GaN, substitutional Tc impurity at the Ga site, charge +1, spin 1/2, about Cs symmetry, nucleus: Tc with 4 N at 1.92 to 2.01 Å, part of the defect and with the most spin | HSE06 (remark: transition-metal guests' couplings missed their lab check; the orbital term is left out, and may be large) | principal ⁹⁹Tc hyperfine value (smallest in size): -19.6 MHz | principal ⁹⁹Tc hyperfine value (middle in size): -363 MHz | principal ⁹⁹Tc hyperfine value (largest in size): -415 MHz | core-polarization part of the isotropic ⁹⁹Tc hyperfine coupling: -73.2 MHz